First-principles data

The (100) surface plane of P3Pd (space group Im-3) (outermost layer P, subsurface Pd) was studied in DFT (r2SCAN), where its work function equals 5.12 eV.
Within DFT (r2SCAN), the (100) surface plane of Al14Mg13 (space group Im-3m) (outermost layer Mg5Al4, subsurface 4 Mg) is found to have a work function of 3.62 eV.
The (111) surface plane of Ag2InLa (space group Fm-3m) (outermost layer Ag, subsurface In) was studied in DFT (r2SCAN), where its work function equals 3.89 eV.
Within DFT (r2SCAN), the (0001) surface plane of Fe2O9RuSr3 (space group P-3m1) (outermost layer Fe, subsurface SrO3) is found to have a work function of 2.64 eV.
Within DFT (r2SCAN), the (131) surface plane of FePt5 (space group Cmmm) (outermost layer FePt5, subsurface FePt5) is found to have a work function of 5.44 eV.
Within DFT (r2SCAN), the (110) surface of ScB4 (space group P4/mbm) (ending in B over 2 B) is found to have a work function of 4.96 eV.
The (010) surface plane of AlBW MAB phase (outermost layer Al, subsurface W) was studied in DFT (r2SCAN), where its work function equals 3.37 eV.
The (010) surface of Sc4S3 (space group Cmmm) (ending in Sc2S2 over Sc2S) was studied in DFT (r2SCAN), where its work function equals 3.10 eV.
The (11-20) surface of Zr6PdBi2 (space group P-62m) (ending in 2 Zr over PdBi2) was studied in DFT (r2SCAN), where its work function equals 3.27 eV.
Within DFT (r2SCAN), the (101) surface plane of Gd5In3O (space group I4/mcm) (outermost layer half a layer of In, subsurface Gd) is found to have a work function of 3.20 eV.
The (001) surface of Sc3P2 (space group Pnma) (ending in Sc over Sc and P) was studied in DFT (r2SCAN), where its work function equals 3.53 eV.
Within DFT (r2SCAN), the (0001) surface plane of CrMn3S6 (space group R-3) (outermost layer Cr, subsurface 3 S) is found to have a work function of 3.66 eV.
The (11-1) surface plane of Ba8N7Ni6 (space group C2/c) (outermost layer half a layer of Ba, subsurface BaNi and N) was studied in DFT (r2SCAN), where its work function equals 2.19 eV.
Within DFT (r2SCAN), the (101) surface of TbMn4Al8 (space group I4/mmm) (ending in TbMn2Al2 over Al) is found to have a work function of 3.82 eV.
Within DFT (r2SCAN), the (0001) surface of Fe6Al2B (space group P-62m) (ending in Fe3B over Fe3Al2) is found to have a work function of 3.78 eV.
The (0001) surface of SnTaS2 (space group P63/mmc) (ending in S over Ta) was studied in DFT (r2SCAN), where its work function equals 5.86 eV.